* monoclinic Na₂Se₂O₅ (P2₁/m): derived from HSE06, and from the study of self-trapping (r2SCAN, with the carrier's self-interaction removed), with any spin-orbit correction calculated band gap, with any spin-orbit shift, less the depth of the self-trapped hole's level 2.36 eV
* rhombohedral ordered Ga₀.₂₅Al₁.₇₅O₃ (R3̄): r2SCAN formation energy -3.1 eV/atom
* monoclinic AgCuRh₂Mg₄Sb₄ (0 1 0) (Pc): RPBE adsorption energy of H by RPBE -0.30 eV
* trigonal Pb₃Rh₈Sc₆ (P3m1): r2SCAN net magnetic moment 0.0 μB/atom